Computed values

Task: estimate the hybrid DFT (HSE06) result for bismite (bismuth oxide).
Answer: theoretical direct band gap 3.59 eV
Measurements on Bi2O3 (β, tetragonal, P-421c) find a band gap of 2.58 eV.

Q: What does hybrid DFT (HSE06) give for NaTiO5P (P21/c)?
A: The theoretical direct band gap is 4.96 eV.

Q: What does r2SCAN+U give for Cr2Ni3O6 (C2/m)?
A: The theoretical direct band gap is 3.17 eV.

Task: estimate the hybrid DFT (HSE06) result for ordered GaTe0.75Se0.25 (P63/mmc).
Answer: theoretical direct band gap 1.09 eV and theoretical band gap with SOC 0.95 eV

Q: What does hybrid DFT (HSE06) give for LaB3O6 (R-3c)?
A: The theoretical direct band gap is 7.28 eV.

Q: What does hybrid DFT (HSE06) give for Bi2Ge3O9 (P63/m)?
A: The theoretical direct band gap is 4.53 eV.

Q: What does DFT (r2SCAN) give for double perovskite NbLa2LiO6?
A: The theoretical direct band gap is 4.04 eV.

Q: What does DFT (r2SCAN) give for full-Heusler AlVFe2?
A: The theoretical direct band gap is 0.45 eV.

Q: What does hybrid DFT (HSE06) give for GaCsSb4 (Pnma)?
A: The theoretical direct band gap is 0.88 eV and the theoretical band gap with SOC is 0.76 eV.

Q: What does hybrid DFT (HSE06) give for Al3InZn2Se8 (P-4)?
A: The theoretical direct band gap is 2.88 eV and the theoretical band gap with SOC is 2.74 eV.

Task: estimate the hybrid DFT (HSE06) result for Nb3ScPb4O13 (R3m).
Answer: theoretical direct band gap 3.22 eV

Q: What does hybrid DFT (HSE06) give for SbAs3O6 (P4332)?
A: The theoretical direct band gap is 4.95 eV.

Q: What does hybrid DFT (HSE06) give for ScCsO2 (P4/nmm)?
A: The theoretical direct band gap is 5.26 eV.

Task: estimate the hybrid DFT (HSE06) result for defect chalcopyrite Al2CdTe4 (I-4).
Answer: theoretical direct band gap 2.58 eV and theoretical band gap with SOC 2.28 eV

Q: What does r2SCAN+U give for TiFe2SrBa2O8 (P4/mmm)?
A: The theoretical direct band gap is 1.98 eV.

Q: What does hybrid DFT (HSE06) give for Zn2Ta2NF11 (I4/mmm)?
A: The theoretical direct band gap is 5.44 eV, the theoretical band gap with SOC is 5.27 eV, the calculated density is 4.69 g/cc and the energy relative to the most stable decomposition products is -1 meV/atom.